According to DFT (r2SCAN), magnesium in an interstitial position (Mg_i) in rock-salt indium phosphide in Fm-3m, #225 (remark: sensitive to the k-mesh) has a Mg–host binding energy for a single guest atom of 0.29 eV and an insertion voltage for a single Mg atom of 0.14 V.
At the DFT (r2SCAN) level, magnesium in an interstitial position (Mg_i) in orthorhombic gadolinium zirconium oxide Gd2ZrO5 in Cmcm, #63 shows a Mg–host binding energy for a single guest atom of -1.65 eV, an insertion voltage for a single Mg atom of -0.82 V, a relaxation volume of one Mg interstitial of 2.6 Å3 and a net spin moment change of the simulation cell after inserting one magnesium atom of 0.00 μ_B.